Computed values

crystal; symmetry; system; method; remark; result
Na₂Se₂; P6₃/mmc; for T = 300 K; r2SCAN+rVV10; -; "50% quantile of the κL-weighted phonon frequency distribution 45 cm-1; 90% quantile of the κL-weighted phonon frequency distribution 85 cm-1"
Sr₂ErCu₂GaO₇; Ima2; -; DFT (r2SCAN); 4f levels left out; "energy above the ground-state hull 2 meV/atom; density 6.49 g/cc; total magnetization excluding 4f moments 0.00 μB per formula unit"